Computed values

We ran DFT-PBEsol on a Fe$_\text{Cu}$ center in CuPt$_4$ in C2/m (1 out of 6) (remark: doubtful: the average over energy may be far from the value at the Fermi level itself, and can even change the other way) and found that its density of states within about 0.4 eV of the Fermi level is 1.107 states/eV per atom. We ran r²SCAN+D4 on the (110) surface of AuAlS2 in P2/c (9.4 Å film) and found that its electron affinity is 4.8 eV. We ran r²SCAN+SOC on an Ag$_\text{Al}$ center (next to 8 Al and 4 Ti) in Al$_2$Ti in I4$_1$/amd (1 out of 16) and found that its density of states within about 0.4 eV of the Fermi level is 0.432 states/eV per atom. We ran PET-OMat-S (machine-learned potential) on Ga$_3$RuZr$_2$ in P6$_3$/mmc (remark: without LO-TO splitting) and found that its highest zone-center phonon is 298 cm-1. We ran DFT (LDA) on Br substituting for O (site 2 of 3) in Al4CO4 in Cmc21 (1 in 16) (remark: doubtful: the moment doesn't fit the electron count, so bands are partly filled on this k-mesh) and found that its net spin moment of the cell is 0.775 μB and its largest spin moment on one atom is 0.059 μB. We ran vdW-DF-cx on Ga$_4$PAsSb$_2$ in R3m and found that its density of states within about 0.4 eV of the Fermi level is 0.048 states/eV per atom. When RuW in Pmma is calculated with DFT-PBEsol, the volume is 15 Å³/atom. We ran DFT-PBEsol on SnCd$_9$Se$_8$ in Cm (pair in the close arrangement) and found that its interaction energy of the pair (negative for attraction) is -1.613 eV. When a v$_\text{Ag}^{0}$ center (site 3 of 3) in BiAg$_5$Sc$_6$ in Immm (cell size N$_{atoms}$ = 24) is calculated with HISS, the density of states within about 0.4 eV of the Fermi level is 0.528 states/eV per atom. When a Cd$_\text{Sc}$ center in AlIn$_2$ScN$_4$ in Amm2 (1 out of 4) is calculated with DFT-PBEsol, the substitution energy is 5.8 eV. When a slab model of the (001) surface of Co$_7$Nb$_2$ (around 12 angstroms thick, outermost cobalt swapped out for nickel) is calculated with DFT-r2SCAN (remark: doubtful), the density of states within about 0.2 eV of the Fermi level is 0.923 states/eV per atom, the spin polarisation near the Fermi level is -23.74 % and the largest spin moment on one atom is 1.711 μB. We ran SevenNet-0 (machine-learned potential) on Ag$_2$CaS$_2$ in P$\bar{3}$m1 and found that its formation energy is -0.9 eV/atom. When AlGaPAs in P3m1 is calculated with DFT-HSE06, the theoretical smallest direct gap is 1.981 eV. When SnCu$_2$MgSe$_4$ in P$\bar{4}$2m is calculated with MACE-MPA-0 (machine-learned potential), the shear modulus (Hill average) is 18.27 GPa, the Young's modulus (Hill average) is 48.99 GPa, the elastic constant C11 is 64.03 GPa, the elastic constant C12 is 44.65 GPa, the elastic constant C13 is 43.27 GPa and the elastic constant C33 is 70.55 GPa. We ran r²SCAN+D3(BJ)-ATM on AlInV$_4$C$_2$ in P$\bar{6}$m2 and found that its density of states within about 0.2 eV of the Fermi level is 0.598 states/eV per atom. We ran MACE-MPA-0 (machine-learned potential) on AlAg$_4$Au(0 1 0) in Cmmm (18.8 Å thick film) and found that its surface energy is 0.9 J/m2.